| Compound | Case | Method | Remark | Bond length d(O-C) [angstrom] | Vertical distance above the highest heavy atom of the adsorbate-free surface [angstrom] |
|---|---|---|---|---|---|
| α-cristobalite SiO2(101) surface with 4.9 single silanol groups per nm² | O atom (in C7H5O2Ru; bonded to C; one of 2 alike) of the adsorbed product of the step O-H* + RuCpEt(CO)2 → O-Ru(C5H5)(CO)2* + C2H6, coverage 0.61 per nm² | r2SCAN+rVV10 | the product may have lower forms | 1.14 | 1.2 |